Calculated properties

compound & symmetry & functional & calculated Eg (insulating spin channel) [eV] \\
\hline
Cs3CaCr2Br9 & No. 164 & r2SCAN+U+rVV10 & 4.83 \\
Rb4NaPu3O8 & R-3m & DFT (r2SCAN) & 4.32 \\
KPu2F6 & No. 139 & r2SCAN+U & 7.00 \\
CaEu2OsO6 & No. 14 & DFT (r2SCAN) & 3.90 \\
Rb5F6 & No. 12 & DFT (r2SCAN) & 6.93 \\
Cu2VBr6 & No. 15 & r2SCAN+U+rVV10 & 2.26 \\
Cs3Pu2Cl7 & No. 139 & r2SCAN+rVV10 & 5.76 \\
Cu2P3O9 & No. 12 & r2SCAN+U & 4.28 \\
LiMgPdSn-type MnCoNiAl & - & DFT (r2SCAN) & 0.79 \\
Li2CuRhO4 & No. 10 & r2SCAN+U & 1.67 \\
Ra2LuIrO6 & No. 225 & DFT (r2SCAN) & 3.19 \\
Sr2FeSnO6 & No. 123 & r2SCAN+U & 1.86 \\